First-principles data

| compound | space group | case | theory | remark | ionization potential (IP) [eV] | experiment |
|---|---|---|---|---|---|---|
| Pd2GeO6 | C2/m | sheet, 2 layers | rVV10 | - | 8.0 | - |
| NiAs-type BaO | P63/mmc | (11-20) surface, 11.2 Å film | HSEsol | - | 2.8 | BaO (Fm-3m): ionisation energy 5 eV (photoemission threshold) |
| ordered GaSe₀.₅S₀.₅ | R3m | two-dimensional structure, 3 layers thick | r2SCAN | doubtful | 5.5 | - |
| strontium dithionate (SrS₂O₆) | - | Cl(S) in a sheet, with 25% chlorine | WC | doubtful | 6.2 | - |